Simulation summary

r2SCAN on HSE06 geometries run on 4H-SiC [P63mc], Ga on Si's site next to interstitial F, 4H polytype, charge -1, spin 1/2, on the hexagonal site of Si, about C1 symmetry, nucleus: C with 4 Si at 1.87 to 1.89 Å, 2.82 Å from the atom with the most spin (remark: this charge is never the stable one) finished: net spin on the atom (in its Voronoi cell) = 0.057 electrons